Simulation summary

Within HSE06, KLuO2 [P63/mmc] (+6.75% shear strain between [1-100] and [11-20]) is found to have a calculated Eg of 5.2 eV.
SeTe2 [P1, no. 1] ((001) in-plane biaxial strain of -0.5%) was studied in rVV10, where its calculated Eg (direct) equals 0.214 eV.
Within PBEsol, Ga2GeSe [I-42d] is found to have an elastic stiffness coefficient c13 of 41.48 GPa, an elastic stiffness coefficient c33 of 88.87 GPa, an elastic stiffness coefficient c44 of 40.67 GPa, a Poisson's ratio νH in the Hill approximation of 0.264, a polycrystalline longitudinal sound velocity of 4.422 km/s and a shear sound speed (polycrystalline) of 2.506 km/s.
K2AcLaSe4 [P2/m, no. 10] was studied in PBEsol (remark: without LO-TO splitting), where its highest Γ-point phonon frequency equals 159 cm⁻¹.
TaNb2Au3 [P4/mmm, no. 123] was studied in HISS, where its density of states N(E) averaged over approximately EF ± 0.2 eV equals 0.449 states/eV per atom.
Within r²SCAN, AuPdSn [P4/nmm] is found to have a ρ(300 K) of 13 μΩ-cm.
Within r²SCAN, InBiO4 [Cmmm, no. 65] is found to have a GH of 65.30 GPa, an aggregate Young's modulus Y (VRH) of 172.1 GPa, a Poisson's ratio νH in the Hill approximation of 0.318, a polycrystalline longitudinal sound velocity of 5.534 km/s, a shear sound speed (polycrystalline) of 2.860 km/s and a θD from the mean sound velocity of 400.9 K.
Within vdW-DF2, SrZnO2 [R-3m, no. 166] (remark: doubtful) is found to have a hole effective mass (harmonic mean over directions) of 1.183 m_e.
Within LDA, Na5Ge2 [R-3m, no. 166] is found to have a calculated Eg of 0.0 eV.
TaNb5N6 [P-6, no. 174] was studied in r²SCAN, where its density of states N(E) averaged over approximately EF ± 0.4 eV equals 0.148 states/eV per atom, its maximum zone-centre vibrational frequency of the computational cell equals 675.5 cm⁻¹ and its energy of mixing ΔE_mix (reference states: TaN and NbN, both in space group P-62m) equals -3.354 meV per atom.
Within mBJ, CsIF6 [R-3] (-1% biaxial strain in the (10-10) plane) is found to have a calculated Eg of 4.8 eV.
Within PBEsol, HfO2 [P4_2/nmc, no. 137] ((100) in-plane biaxial strain of +2.4%) is found to have a strain energy of 10.65 meV per atom and an average in-plane stress (tensile positive) of 6.055 GPa.
Lu2FeZnO6 [R-3, no. 148] was studied in HSE06, where its E_form equals -2.4 eV atom⁻¹.
SrFe2O6 [P-31m, no. 162] (at the lattice parameters of SrRu2O6) was studied in HSE06, where its maximum atom-resolved spin moment equals 3.190 μB.
SrO2 [Cmcm, no. 63] ([100] axis strained uniaxially by -3%) was studied in r²SCAN, where its εs equals 7.
Within SevenNet-0 (machine-learned potential), As2CuO4 [P4/ncc] (remark: not the ground state) is found to have an elastic stiffness coefficient c44 of 9.02 GPa and a Poisson's ratio νH in the Hill approximation of 0.358.